Calculations on TiRu2Al3 in P4/mmm with PBEsol yield an elastic constant C33 of 201.0 GPa, an elastic constant C44 of 113.6 GPa, a Drude plasma energy (mean over directions) of 4.643 eV, a Drude plasma energy (in the basal plane) of 5.073 eV, a Drude plasma energy (along c) of 3.634 eV and a resistivity times mean free path, ρλ (mean over directions) of 10.36 10⁻¹⁶ Ω m².
With r2SCAN, we obtain for Cd3Sc3P3SeS2 in Cm, monoclinic (remark: doubtful) a hole mass (harmonic mean over directions) of 1.854 m_e.
Calculations on BeHF in I2_12_12_1, orthorhombic with PBEsol (remark: without LO-TO splitting) yield a top optical phonon of 2023 cm-1.
Calculations on PtPdCo2Ni2 in Imm2 with EAM (force field) yield a bulk modulus of 203 GPa.
With HSE06, we obtain for Tl3BiS4 in I4/mmm a bulk modulus of 48 GPa.
Calculations on intermetallic CoMn in Pm-3m, cubic with SCAN+rVV10 yield a density of states within about 0.2 eV of the Fermi level of 0.777 states/eV per atom, a mean Fermi velocity of 3.605 10⁵ m/s, a spin polarisation near the Fermi level of 76.16 % and a largest spin moment on one atom of 3.047 μB.
Calculations on ordered BaS0.25Se0.75 in P4/mmm, tetragonal with PBEsol yield a long-wavelength refractive index (mean over directions) of 2.317.
With LDA, we obtain for intermetallic NbW4Mo in P-1, triclinic a density of states within about 0.4 eV of the Fermi level of 0.445 states/eV per atom.
With r2SCAN, we obtain for BeCdGeS3O in P1 (+2% biaxial strain in the (010) plane, other dimensions held) a static permittivity of 9.7.
With PBEsol, we obtain for intermetallic MnPdNi10 in C2/m, monoclinic a density of states within about 0.4 eV of the Fermi level of 1.370 states/eV per atom, a spin polarisation near the Fermi level of -43.38 %, a shear modulus (Hill average) of 101.5 GPa, a Young's modulus (Hill average) of 263.6 GPa, a largest spin moment on one atom of 3.203 μB and a Poisson's ratio (Hill average) of 0.298.
Calculations on RaMg2TeS2 in Immm, orthorhombic (at the lattice parameters of RaMg2SeS2) with mBJ yield a theoretical smallest direct gap of 2.251 eV.
Calculations on zinc-blende SiGe in F-43m (+1% uniaxial strain along [110], other dimensions held) with GFN1-xTB (tight binding) yield an energy relative to the unstrained cell of 0.914 meV/atom and a uniaxial stress, positive in tension of 1.298 GPa.